TaZn3 (#123) was studied in PBEsol, where its resistivity times mean free path, ρλ (in the basal plane) equals 12.58 10⁻¹⁶ Ω m², its resistivity times mean free path, ρλ (along c) equals 34.75 10⁻¹⁶ Ω m², its Poisson's ratio (Hill average) equals 0.295, its longitudinal speed of sound in a polycrystal equals 4.495 km/s, its transverse speed of sound in a polycrystal equals 2.421 km/s and its elastic Debye temperature equals 329.5 K.
NbPtSi (#129) was studied in PBEsol, where its resistivity times mean free path, ρλ (in the basal plane) equals 20.09 10⁻¹⁶ Ω m², its resistivity times mean free path, ρλ (along c) equals 10.07 10⁻¹⁶ Ω m², its Poisson's ratio (Hill average) equals 0.312, its longitudinal speed of sound in a polycrystal equals 5.615 km/s, its transverse speed of sound in a polycrystal equals 2.935 km/s and its elastic Debye temperature equals 393.7 K.
HfV2 (#139) was studied in PBEsol, where its resistivity times mean free path, ρλ (in the basal plane) equals 6.567 10⁻¹⁶ Ω m² and its resistivity times mean free path, ρλ (along c) equals 11.83 10⁻¹⁶ Ω m².
Within r2SCAN, NiSiP2 (#115) is found to have a resistivity times mean free path, ρλ (in the basal plane) of 13.39 10⁻¹⁶ Ω m² and a resistivity times mean free path, ρλ (along c) of 19.63 10⁻¹⁶ Ω m².
TiNbWAl (#99) was studied in r2SCAN, where its resistivity times mean free path, ρλ (in the basal plane) equals 20.88 10⁻¹⁶ Ω m² and its resistivity times mean free path, ρλ (along c) equals 30.15 10⁻¹⁶ Ω m².
Sc2MoAl3 (#166) was studied in PBEsol, where its resistivity times mean free path, ρλ (in the basal plane) equals 12.64 10⁻¹⁶ Ω m², its resistivity times mean free path, ρλ (along c) equals 14.19 10⁻¹⁶ Ω m², its Poisson's ratio (Hill average) equals 0.243, its longitudinal speed of sound in a polycrystal equals 6.992 km/s, its transverse speed of sound in a polycrystal equals 4.071 km/s and its elastic Debye temperature equals 515.6 K.
Within r2SCAN, MgZr2Au (#99) is found to have a resistivity times mean free path, ρλ (in the basal plane) of 19.51 10⁻¹⁶ Ω m² and a resistivity times mean free path, ρλ (along c) of 18.50 10⁻¹⁶ Ω m².
Within r2SCAN, PdPt3 (#139) is found to have a resistivity times mean free path, ρλ (in the basal plane) of 4.516 10⁻¹⁶ Ω m² and a resistivity times mean free path, ρλ (along c) of 5.254 10⁻¹⁶ Ω m².
Within PBEsol, WIr2Ga (#123) (lattice parameters set to TaIr2Ga values) is found to have a resistivity times mean free path, ρλ (in the basal plane) of 13.08 10⁻¹⁶ Ω m² and a resistivity times mean free path, ρλ (along c) of 13.17 10⁻¹⁶ Ω m².
Within PBEsol, LaCu2Zn3 (P6/mmm) is found to have a resistivity times mean free path, ρλ (in the basal plane) of 12.47 10⁻¹⁶ Ω m², a resistivity times mean free path, ρλ (along c) of 11.31 10⁻¹⁶ Ω m², a Poisson's ratio (Hill average) of 0.294, a longitudinal speed of sound in a polycrystal of 4.512 km/s, a transverse speed of sound in a polycrystal of 2.438 km/s and an elastic Debye temperature of 318.9 K.
TaMoCN (#160) was studied in r2SCAN, where its resistivity times mean free path, ρλ (in the basal plane) equals 7.344 10⁻¹⁶ Ω m² and its resistivity times mean free path, ρλ (along c) equals 39.12 10⁻¹⁶ Ω m².
Within PBEsol, LaZnSi (#119) is found to have a resistivity times mean free path, ρλ (in the basal plane) of 24.77 10⁻¹⁶ Ω m², a Poisson's ratio (Hill average) of 0.212, a longitudinal speed of sound in a polycrystal of 5.201 km/s, a transverse speed of sound in a polycrystal of 3.145 km/s and an elastic Debye temperature of 371.9 K.
Within r2SCAN, Ta2WV (#123) is found to have a resistivity times mean free path, ρλ (in the basal plane) of 4.990 10⁻¹⁶ Ω m² and a resistivity times mean free path, ρλ (along c) of 5.341 10⁻¹⁶ Ω m².
Within PBEsol, TiWAl (#194) is found to have a resistivity times mean free path, ρλ (in the basal plane) of 12.45 10⁻¹⁶ Ω m², a resistivity times mean free path, ρλ (along c) of 18.34 10⁻¹⁶ Ω m², a Poisson's ratio (Hill average) of 0.323, a longitudinal speed of sound in a polycrystal of 5.507 km/s, a transverse speed of sound in a polycrystal of 2.817 km/s and an elastic Debye temperature of 378.5 K.
Within PBEsol, MgLa2Y (#119) is found to have a resistivity times mean free path, ρλ (in the basal plane) of 13.65 10⁻¹⁶ Ω m², a resistivity times mean free path, ρλ (along c) of 15.30 10⁻¹⁶ Ω m², a Poisson's ratio (Hill average) of 0.271, a longitudinal speed of sound in a polycrystal of 3.342 km/s, a transverse speed of sound in a polycrystal of 1.873 km/s and an elastic Debye temperature of 198.6 K.
Ag3Al (#139) was studied in r2SCAN, where its resistivity times mean free path, ρλ (in the basal plane) equals 8.309 10⁻¹⁶ Ω m² and its resistivity times mean free path, ρλ (along c) equals 8.847 10⁻¹⁶ Ω m².
Within r2SCAN, Pt (#139) is found to have a resistivity times mean free path, ρλ (in the basal plane) of 4.099 10⁻¹⁶ Ω m², a resistivity times mean free path, ρλ (along c) of 3.426 10⁻¹⁶ Ω m² and an energy relative to the fcc structure of -4.58 meV/atom.
Within r²SCAN+D3(BJ)-ATM, VAgZn2 (#123) is found to have a resistivity times mean free path, ρλ (in the basal plane) of 11.44 10⁻¹⁶ Ω m² and a resistivity times mean free path, ρλ (along c) of 14.58 10⁻¹⁶ Ω m².
Within PBEsol, Ru2Si (#139) (lattice parameters set to Pt2Si values) is found to have a resistivity times mean free path, ρλ (in the basal plane) of 4.762 10⁻¹⁶ Ω m² and a resistivity times mean free path, ρλ (along c) of 5.988 10⁻¹⁶ Ω m².
BaCaMg (#107) was studied in r2SCAN, where its resistivity times mean free path, ρλ (in the basal plane) equals 21.74 10⁻¹⁶ Ω m² and its resistivity times mean free path, ρλ (along c) equals 21.75 10⁻¹⁶ Ω m².
AuInSn2 (#99) was studied in r2SCAN, where its resistivity times mean free path, ρλ (in the basal plane) equals 7.785 10⁻¹⁶ Ω m² and its resistivity times mean free path, ρλ (along c) equals 10.31 10⁻¹⁶ Ω m².
LaCaPtAl (#160) was studied in PBEsol, where its resistivity times mean free path, ρλ (in the basal plane) equals 15.73 10⁻¹⁶ Ω m², its resistivity times mean free path, ρλ (along c) equals 29.88 10⁻¹⁶ Ω m², its Poisson's ratio (Hill average) equals 0.367, its longitudinal speed of sound in a polycrystal equals 2.507 km/s, its transverse speed of sound in a polycrystal equals 1.149 km/s and its elastic Debye temperature equals 125.0 K.
VSiC2 (#160) (lattice parameters set to MoSiC2 values) was studied in PBEsol, where its resistivity times mean free path, ρλ (in the basal plane) equals 16.36 10⁻¹⁶ Ω m² and its resistivity times mean free path, ρλ (along c) equals 11.53 10⁻¹⁶ Ω m².
Within r2SCAN, LuY2Cu (P4/mmm) is found to have a resistivity times mean free path, ρλ (in the basal plane) of 10.32 10⁻¹⁶ Ω m² and a resistivity times mean free path, ρλ (along c) of 26.98 10⁻¹⁶ Ω m².
NbRh2Pt (P4/mmm) was studied in r2SCAN, where its resistivity times mean free path, ρλ (in the basal plane) equals 9.846 10⁻¹⁶ Ω m² and its resistivity times mean free path, ρλ (along c) equals 10.98 10⁻¹⁶ Ω m².
Within r2SCAN, SrIrNiZn (#160) is found to have a resistivity times mean free path, ρλ (in the basal plane) of 12.85 10⁻¹⁶ Ω m² and a resistivity times mean free path, ρλ (along c) of 55.01 10⁻¹⁶ Ω m².
ZrHf2Ru (#99) was studied in r2SCAN, where its resistivity times mean free path, ρλ (in the basal plane) equals 9.041 10⁻¹⁶ Ω m² and its resistivity times mean free path, ρλ (along c) equals 15.80 10⁻¹⁶ Ω m².
Within r2SCAN, Ca2AuAg (P4/mmm) is found to have a resistivity times mean free path, ρλ (in the basal plane) of 9.489 10⁻¹⁶ Ω m² and a resistivity times mean free path, ρλ (along c) of 9.632 10⁻¹⁶ Ω m².
Within r2SCAN, BaAuSn (#187) is found to have a resistivity times mean free path, ρλ (in the basal plane) of 25.48 10⁻¹⁶ Ω m² and a resistivity times mean free path, ρλ (along c) of 14.32 10⁻¹⁶ Ω m².
CaMgZn2Al2 (#164) was studied in PBEsol, where its resistivity times mean free path, ρλ (in the basal plane) equals 13.28 10⁻¹⁶ Ω m², its resistivity times mean free path, ρλ (along c) equals 15.87 10⁻¹⁶ Ω m², its Poisson's ratio (Hill average) equals 0.292, its longitudinal speed of sound in a polycrystal equals 5.036 km/s, its transverse speed of sound in a polycrystal equals 2.728 km/s and its elastic Debye temperature equals 337.3 K.
CaTaIr2Al (#119) was studied in PBEsol, where its resistivity times mean free path, ρλ (in the basal plane) equals 15.28 10⁻¹⁶ Ω m², its resistivity times mean free path, ρλ (along c) equals 13.19 10⁻¹⁶ Ω m², its Poisson's ratio (Hill average) equals 0.378, its longitudinal speed of sound in a polycrystal equals 4.265 km/s, its transverse speed of sound in a polycrystal equals 1.890 km/s and its elastic Debye temperature equals 238.2 K.
Within PBEsol, ScSnO2 (#166) is found to have a resistivity times mean free path, ρλ (in the basal plane) of 12.81 10⁻¹⁶ Ω m², a resistivity times mean free path, ρλ (along c) of 403.7 10⁻¹⁶ Ω m², a Poisson's ratio (Hill average) of 0.311, a longitudinal speed of sound in a polycrystal of 6.000 km/s, a transverse speed of sound in a polycrystal of 3.143 km/s and an elastic Debye temperature of 427.3 K.